rev-vdW-DF2//r²SCAN+rVV10 predicts that the etch step (*Si)2SiI2 + HI(g) → (*Si)SiI3 + *SiH (HI breaking the Si-Si back bond; once the site has reacted with 1 HI) on Si(111) surface with each topmost Si atom bonded to one H atom (supercell cross-section 1.15 nm²) (remark: r2SCAN+rVV10 missed its lab check on barriers; a higher saddle may lie on the way; other bonds change too) has a forward barrier from the adsorbed state of 1.62 eV, a relative TS energy (separated reactants = 0) of 1.34 eV, an activation barrier in the backward direction from an intermediate of 1.07 eV and an overall reaction barrier, taken as the greatest climb from any state to one after it of 1.62 eV.
HSE06-D3(BJ)//r²SCAN+rVV10 gives the etch step (*O)SiF3 + H2O(g) → *OH + SiF3(OH)(g) (H2O breaking the last Si-O back bond; once the site has reacted with 2 HF) on amorphous SiO2 with 4.1 F per nm² (at the Si that starts bonded to F at 1.56, F at 1.57, F at 1.57 and O at 1.60 Å, whose 1.60 Å bond breaks, 1.45 nm² cell) (remark: r2SCAN+rVV10 missed its lab check on barriers; one patch of a glass that a learned potential made; one site of one small amorphous model; the surface is metastable, as it has a lower form) a forward barrier from the adsorbed state of 1.25 eV, a relative TS energy (separated reactants = 0) of 0.69 eV and an E<sub>a</sub>,rev (from adsorbed products) of 0.93 eV.
r²SCAN+rVV10 gives the etch step (*N)2(*NH)SiCl + H2O(g) → (*N)2(*NH)Si(OH) + HCl(g) (H2O replacing Cl) on β-Si<sub>3</sub>N<sub>4</sub>(0001) surface with 6.0 NH<sub>2</sub> groups and 6.0 NH groups per nm² (supercell cross-section 1.50 nm²) (remark: this method missed its lab check on barriers; the saddle may be that of another motion) a forward barrier from the adsorbed state of 1.63 eV, a relative TS energy (separated reactants = 0) of 1.19 eV and an E<sub>a</sub>,rev (from adsorbed products) of 1.48 eV.
RPBE//r²SCAN+rVV10 gives the reaction GeH3SiH3(g) → GeH2SiH3* + H* (dissociative adsorption) at two bonded surface atoms (bare Ge and bare Ge) on H-terminated Ge(110) except at the reaction site (periodic surface cell, 1.36 nm²) (remark: r2SCAN+rVV10 missed its lab check on barriers) an E<sub>a</sub> (relative to the adsorbed state) of 0.74 eV, a saddle-point energy relative to the separated reactants of 0.96 eV, a reverse reaction barrier of 1.76 eV and an effective energy barrier (largest climb from any state to any later state on the path) of 0.96 eV.